With r2SCAN meta-GGA, we obtain for iron-cobalt-boron glass (53 at.% Fe, 14 at.% Co and 33 at.% B) (remark: a learned potential made the glass; the density missed its lab check) a tensile modulus of 188.780 GPa, a mean coordination by solid-angle shells of 11.875 and a mean bond length by solid-angle shells of 2.382 Å. With r2SCAN meta-GGA, we obtain for zirconium-aluminum glass (72 at.% Zr and 28 at.% Al) (remark: a learned potential made the glass) a tensile modulus of 84.509 GPa. Calculations on nickel-titanium glass (62 at.% Ni and 38 at.% Ti) with r2SCAN meta-GGA (remark: a learned potential made the glass; the density missed its lab check) yield a tensile modulus of 115.573 GPa, a mean coordination by solid-angle shells of 12.310 and a mean bond length by solid-angle shells of 2.619 Å. Calculations on amorphous Zr50Mo28Ni12B10 with r2SCAN meta-GGA (remark: a learned potential made the glass; the density missed its lab check) yield a tensile modulus of 81.660 GPa, a mean coordination by solid-angle shells of 12.117 and a mean bond length by solid-angle shells of 2.946 Å.